Computed values

compound; space group; case; method; remark; result
Cu3Th; Cmcm; (010) slab; the study of adsorption in HSE06 (starting from r²SCAN's structures); -; hydrogen adsorption energy calculated with the HSE06 hybrid functional -0.84 eV
Ag16MoS8Se16Sn7; Pm; -; r²SCAN+rVV10; the magnetic order is undecided; "largest atom-resolved magnetic moment 1.11 μB; saturation magnetic polarisation J_s 0.02 T; ferromagnetic stabilization energy relative to the lowest competing magnetic order 0.0 meV per magnetic atom"